Ta₇WC₄ (Pm, #6); LDA; density of states within about 0.4 eV of the Fermi level: 0.323 states/eV per atom
elemental sodium (Im3̄m, #229); r²SCAN+rVV10 (remark: doubtful); density of states within about 0.4 eV of the Fermi level: 0.513 states/eV per atom